| Formula | Symmetry | Case | Theory | Remark | Result |
|---|---|---|---|---|---|
| bare TiN(100) surface | - | reaction RuCp2 → C10H9Ru* + H* (by C-H scission, on the surface's metal atoms; RuCp2 = bis(cyclopentadienyl)ruthenium) at a full inhibitor layer of 3-hexyne (bound by hexyne → C6H9* + ½ H2; 2.8 per nm²), less one molecule per cell,, surface cell area 1.78 nm² | r²SCAN+rVV10 | not checked against measurements | E$_{TS}$ − E(separated reactants) 0.78 eV; activation barrier from the adsorbed state 1.72 eV; ΔE$_{TS}$, inhibited minus uninhibited surface, each at its best site 0.04 eV; ΔE, separated reactants → adsorbed products 0.05 eV |
| a-InGaZnO$_4$ obtained at a quenching rate of 3 K ps⁻¹ | - | O atom (neighbours Ga at 1.87 Å (which has 4 O), Zn at 2.09 Å (4 O), In at 2.15 Å (5 O), In at 2.27 Å (6 O); 2.25 Å from the defect) at an O vacancy (charge +2; the missing O was bonded to 2 In, 1 Ga and 1 Zn; nearest metals In at 2.0 Å, Zn at 2.1 Å, Ga at 2.3 Å, In at 2.8 Å and In at 2.8 Å) | r²SCAN ΔSCF | not checked against measurements; a learned potential made the glass; includes a lasting rearrangement of the glass; without the cell's charged background, about 0.2 eV higher per unit of positive charge | E$_B$(O 1s) − ⟨E$_B$(O 1s, defect-free film)⟩ 0.04 eV |
| 5-layer stack of WSe2 in AbA CaC BcB AbA BaB stacking | - | stacking notation starts at the bottom, capitals mark anions | DFT-LDA | not checked against measurements | theoretical band gap E$_g$ 0.91 eV |
| Si(111), H-capped at every top Si atom, with Cl in place of 5.2 H per nm² | - | removal of one surface atom as SiCl2(g), 1.15 nm² supercell | rev-vdW-DF2//r²SCAN+rVV10 | not checked against measurements; an upper bound | E$_{rem}$, lowest value among the sites found, any ligands sourced from the surface 5.27 eV |
| bare Pt(111) | - | reaction MoO2Cl2 → MoO2Cl* + Cl* at a full inhibitor layer of (dimethylamino)trimethylsilane (bound by SiMe3(NMe2) → SiC5H14N* + ½ H2; 1.8 per nm²), 1.67 nm² cell | r²SCAN+rVV10 | - | net Bader charge of the reacting Mo atom at the TS 2.25 e; net Bader charge of the reacting Cl atom at the TS -0.44 e |
| amorphous SiO2 with 4.1 Si-CH3 per nm² | - | S atom (in a molecule with no bond to the surface; bonded to H and C) of intact adsorbed PhSH, coverage 0.69 per nm² | r²SCAN ΔSCF on r²SCAN+rVV10 geometries | its lab check passed, but had no case like this; one small patch, and a learned potential made the glass | S 2p3/2 core-level binding energy (CLBE, from the surface's pre-adsorption vacuum level, aligned to one measured peak) 168.32 eV |
| C-type yttria | - | O-vacancy-assisted migration of O-site C, path: the lowest for long-range travel, charge 0 | HSE | a rival form or path lies close; not checked against measurements | lowest eigenvalue of the saddle-point elastic dipole tensor relative to the orientation-averaged ground state (positive for lattice expansion) 2.5 eV; middle principal value of the elastic dipole difference between the transition state and the orientational average of the ground state, positive for expansion 9.7 eV; max. principal value of the migration dipole tensor, transition state minus orientational average of the ground state (> 0 for expansion) 15.2 eV |
| amorphous Si$_3$N$_4$ film surface with NH$_2$ and NH site densities of 4.3 and 4.3 nm⁻², respectively | - | reaction [CO2]H* + RuO4 → [CO2]ORuO2(OH)* at a full inhibitor layer of HCOOH (bound by HCOOH + NH2* → CHO2* + NH3; 4.3 per nm²), 1.16 nm² slab cell, gas phase at 10 Pa | transition-state theory on optB88-vdW//r²SCAN+rVV10 | not checked against measurements; its edge-sharing tetrahedra may be unusually reactive; one patch of a glass that a learned potential made; the slab has a lower form; with estimated vibrations | Arrhenius activation energy at 250 °C, relative to the adsorbed state 0.69 eV; log10 of the first-order rate constant for reaction of the adsorbed species, in s⁻¹, at 250 °C 4.4; log10(k$_{rev}$/s⁻¹) at 250 °C -7.3; log10 of the reaction probability at 250 °C -6.3 |
| AgCa$_2$Si$_3$ | Fmmm | crystal structure from r²SCAN, cell edges a, b, c in order of increasing length | r²SCAN + SOC | - | specific Sharvin conductance, (111) plane 0.114 ×10¹⁵ S/m² |
| copper | Fm$\bar{3}$m | Zr solute substituting for Cu at the edge dislocation with Burgers vector 1/2⟨110⟩, b = 1/2⟨110⟩, ξ ∥ ⟨112⟩, (111) glide plane, defect repeated periodically every 8.7 Å along the line | r²SCAN on PBEsol geometries | this method missed its lab check | defect–dislocation binding energy, positive for attraction 0.60 eV |
| SiMe2(NMe2)2 adsorbed on fluorinated monoclinic ZrO2(-111), with 18.0 F per nm² | - | not dissociated, surface concentration 0.75E14 cm-2 | r²SCAN+rVV10 | the surface is metastable, as it has a lower form; a bond of the surface opens | substrate deformation energy E$_{def}$,sub 2.13 eV; adsorbate distortion energy 0.72 eV; interaction energy of the deformed adsorbate and surface -4.66 eV; non-local dispersion part of the adsorption energy -0.39 eV |
| tetragonal (P42/nmc) ZrO2 with Ti on 6.25% of the cation sites | - | clamped to the polar phase's (001) plane at +1% biaxial strain, in its own lowest orientation, one quasi-random Zr30Ti2O64 cell | r²SCAN+rVV10 | not checked against measurements; the tetragonal cell is distorted, and is tetragonal only on average | pseudocubic lattice parameter, shortest axis 5.060 Å; second-longest pseudocubic lattice parameter 5.091 Å; maximum pseudocubic lattice parameter 5.317 Å |
| amorphous InGaZnO_x (In/Ga/Zn molar ratio 4/2/3) | - | O atom (bonded to 2 In and 1 Ga; 3.80 Å from the defect) at an O vacancy (charge 0; the missing O was bonded to 3 In and 1 Zn; nearest metals In at 1.7 Å, In at 2.1 Å, Zn at 2.4 Å, In at 2.7 Å and Zn at 3.1 Å) | r²SCAN | such values missed their lab check; a learned potential made the glass; it may ionize in a larger cell | NQCC C_Q for ¹⁷O 5.11 MHz; EFG asymmetry parameter η 0.10 |
| an N dangling bond (backed by three Ga) near the interface of Si3N4 on the polar faces of GaN | - | 0.9 Å into the GaN from interface 2, the N face, (000-1), of GaN against Si3N4, total charge 0, reaction: N• + H2 → N-H + H | r²SCAN+rVV10 | one path at one site in one model; the released atom ends up bonded, not free; the start is hardly a minimum; not checked against measurements | ΔE‡ (forward) 0.01 eV; ΔE$_{rxn}$ -1.07 eV |
| interstitial O at the asymmetric 61.9° grain boundary (1 -5 5)/(-7 -1 1) (Σ17) in bcc Mo | - | site ranked 32 of 60 from the most stable by a learned potential, 0.71 solute atoms per nm² | r²SCAN + Landauer transport | this method missed its lab check on pure metals' clean boundaries | increase in resistance-area product over the clean boundary 0.064 fΩ m²; specific resistance 1.02 fΩ m²; mean probability of electron backscattering into the (1 $\bar{5}$ 5) grain for incidence from that grain 53.7 %; mean probability of electron backscattering into the ($\bar{7}$ $\bar{1}$ 1) grain for incidence from that grain 56.2 %; Landauer conductance per unit cross-sectional area 0.5413 ×10¹⁵ S/m² |
| H-atom loss on electron ionization of gaseous CH$_2$=CF (products: C$_2$HF⁺ + H + 2 e⁻) | - | parent molecule: 1-fluorovinyl radical | r²SCAN-D4//ωB97X-D3(BJ) | not checked against measurements | thermodynamic threshold energy at 0 K 13.31 eV |
| the gas-phase dissociation GeHF2Cl⁻ → GeHFCl⁻ + F | - | - | ωB97M-V//ωB97X-D3(BJ) | not checked against measurements | ΔE of dissociation at 0 K 3.49 eV |
| wurtzite-type AlN with calcium substituted on 16.7% and silicon on 16.7% of the cation sites | - | film orientation (0001), +1% biaxial strain, single quasi-random Al$_{32}$Ca$_8$Si$_8$N$_{48}$ supercell, mono-domain | DFT-LDA | not checked against measurements | e33 piezoelectric coefficient 1.52 C/m²; e31 piezoelectric coefficient -0.55 C/m²; e15 piezoelectric coefficient -0.33 C/m²; thin-film piezoelectric stress constant e31,f (clamped) -1.14 C/m² |
| a free-standing (001) film of 2 cation layers cut from tetragonal (P42/nmc) HfO2 | - | indexed on a 3.6 × 3.6 × 5.2 Å cell, with 2 × (O replaced by 2 F) on each face per 25 Å² cell | one-shot HSE06 on r²SCAN+rVV10 orbitals and geometries | not checked against measurements; the film left that phase as it relaxed, and what it became depends on the search; the k-mesh can miss a band edge | two-surface average ionization energy (IE) 8.84 eV; electron affinity averaged over both surfaces 2.17 eV; theoretical band gap E$_g$ (counting any surface states) 6.67 eV |
| Ru | P63/mmc | free-standing 1.17 nm thick (10-10) film, 10 atomic layers, both faces Ru-terminated and cut 0.78 Å above the next layer, with 8.7 O atoms/nm² adsorbed in an ordered layer on the top face | r²SCAN | magnetic here, unlike the bulk, perhaps spuriously; functionals differ widely on its moments | maximum atomic magnetic moment 0.42 μ_B; lowest site magnetic moment (largest moment taken as positive) -0.02 μ_B; signed sum of atomic magnetic moments in the 11-atom cell 0.45 μ_B |
| amorphous InGaZnO_x (In/Ga/Zn molar ratio 1/1/2) | - | In atom (bonded to 6 O; 3.69 Å from the defect) at an O vacancy (charge 0; the missing O was bonded to 1 In, 1 Ga and 2 Zn; nearest metals In at 1.5 Å, Zn at 2.2 Å, Zn at 2.3 Å, Ga at 2.7 Å and Zn at 3.5 Å) | r²SCAN | such values missed their lab check, which had only other elements; a learned potential made the glass | nuclear quadrupole interaction constant C_Q(¹¹⁵In) 235 MHz; EFG asymmetry parameter η 0.52 |
| one added water molecule (whole or as two hydroxyls) in amorphous In-Ga oxide (In:Ga = 1:2) | - | at a site beside a void where it rests at charge 0 as two hydroxyls, with O bonded to In at 2.20 Å, In at 2.42 Å, In at 2.51 Å, and O bonded to Ga at 1.94 Å, Ga at 2.00 Å | HSE06 (relaxed in HSE06) | a learned potential made the glass; not checked against measurements, and a related check on crystals missed; one site in one model | energy of two hydroxyls relative to the intact molecule -0.23 eV |
| (31$\bar{4}$0)-oriented 180° domain wall in GaP with the wurtzite structure | - | IDB* wall with one kink per 3.5 unit cells, moving by kink propagation | r²SCAN+rVV10 | not checked against measurements; small changes of the gap are unreliable | theoretical band gap E$_g$ (of a single domain, on the supercell's k-mesh) 1.73 eV; theoretical band gap E$_g$ (with the walls, on the supercell's k-mesh) 1.74 eV; VBM shift relative to a single domain -0.03 eV; ΔE$_c$ relative to a single domain -0.02 eV |
| zero-bias (short-circuit) capacitor with W(110) contacts on both sides of a P21/c Hf$_{0.5}$Zr$_{0.5}$O$_2$(001) layer | - | 8 cation planes thick, ordered alloy, clamped to the polar phase's lattice, twofold axis a along the polar phase's long axis, bcc W strained to fit the film, abrupt single-domain model, at the narrower of its two interfaces | r²SCAN+rVV10 | not checked against measurements; the film reconstructed here | N$_{contacts}$/A for Zr(film)–W(electrode) 13.9 per nm²; shortest Zr(film)–W(electrode) distance 2.98 Å; average Zr(film)–W(electrode) contact distance 3.47 Å |